## missing O atom near the interface of amorphous SiO2 with amorphous InGaZnO4, atomistic model 2, 5.7 Å into the amorphous SiO2 from interface 1
r2SCAN meta-GGA results
remark: one site in one model; one charge is only metastable; the same calculation in HSE06 missed its lab check
transition level above valence band of amorphous InGaZnO4 (+2/+1): 1.90 eV
transition level above valence band of amorphous InGaZnO4 (+1/0): -0.34 eV